Simulation summary

SnSi₅ [Cmc2₁]; DFT-PBEsol; density of states within about 0.4 eV of the Fermi level: 0.078 states/eV per atom
Hf5AlSn2 [C2/c], Ta substituting for Hf (15-fold site), 1 in 20; DFT-r2SCAN; substitution energy: 0.6 eV
MgScSe₂ [P3̄m1], neutral Se self-interstitial, supercell size: 36 atoms, reference: pure elements; DFT-HSE06 (remark: doubtful: it includes the strain energy of another functional's geometry); formation energy: 0.9 eV
Co₃Ni₅Cu₂ [P3m1], Co-site Fe (site 3 of 3), with 16.7% iron; DFT-PBEsol; density of states within about 0.4 eV of the Fermi level: 1.056 states/eV per atom; spin polarisation near the Fermi level: -62.76 %; net spin moment of the cell: 17.25 μB; largest spin moment on one atom: 2.316 μB